r2SCAN gives Hf3CBi (No. 63) an avg. Bader vol. (Hf) of 16.0 Å³, an avg. Bader vol. (C) of 14.9 Å³ and an avg. Bader vol. (Bi) of 31.1 Å³. r2SCAN gives PbGdF5 (No. 15) an avg. Bader vol. (Pb) of 20.2 Å³, an avg. Bader vol. (Gd) of 13.5 Å³ and an avg. Bader vol. (F) of 13.4 Å³. r2SCAN predicts that LaIrC2 (No. 38) has an avg. Bader vol. (La) of 19.4 Å³, an avg. Bader vol. (Ir) of 20.1 Å³ and an avg. Bader vol. (C) of 10.7 Å³. r²SCAN+U+rVV10 gives CsCaMn2Br8 (No. 147) an avg. Bader vol. (Cs) of 39.7 Å³, an avg. Bader vol. (Ca) of 13.6 Å³, an avg. Bader vol. (Mn) of 14.4 Å³ and an avg. Bader vol. (Br) of 38.9 Å³. r2SCAN gives Pd4CuSb2 (No. 123) an avg. Bader vol. (Pd) of 18.2 Å³, an avg. Bader vol. (Cu) of 11.5 Å³ and an avg. Bader vol. (Sb) of 18.6 Å³. r²SCAN+rVV10 predicts that Y7NBr12 (No. 148) has an avg. Bader vol. (Y) of 16.2 Å³, an avg. Bader vol. (N) of 18.7 Å³ and an avg. Bader vol. (Br) of 34.7 Å³. r²SCAN+rVV10 predicts that Cs3Hg2Br5Cl2 (No. 139) has an avg. Bader vol. (Cs) of 39.5 Å³, an avg. Bader vol. (Hg) of 20.2 Å³, an avg. Bader vol. (Br) of 35.3 Å³ and an avg. Bader vol. (Cl) of 38.2 Å³. r2SCAN gives LiRu2O4 (No. 62) an avg. Bader vol. (Li) of 3.4 Å³, an avg. Bader vol. (Ru) of 10.9 Å³ and an avg. Bader vol. (O) of 11.4 Å³. r2SCAN predicts that Ba2Pt2In3Sn (No. 8) has an avg. Bader vol. (Ba) of 28.3 Å³, an avg. Bader vol. (Pt) of 27.6 Å³, an avg. Bader vol. (In) of 26.3 Å³ and an avg. Bader vol. (Sn) of 27.8 Å³. r2SCAN gives Ca3Ir2Si3 (No. 62) an avg. Bader vol. (Ca) of 14.0 Å³, an avg. Bader vol. (Ir) of 29.3 Å³ and an avg. Bader vol. (Si) of 20.8 Å³. r²SCAN+U gives LiCuF3 (Cc) an avg. Bader vol. (Li) of 3.0 Å³, an avg. Bader vol. (Cu) of 8.9 Å³ and an avg. Bader vol. (F) of 13.3 Å³. r2SCAN gives Nd3NiGa10 (Pmmm) an avg. Bader vol. (Nd) of 21.2 Å³, an avg. Bader vol. (Ni) of 14.5 Å³ and an avg. Bader vol. (Ga) of 19.6 Å³.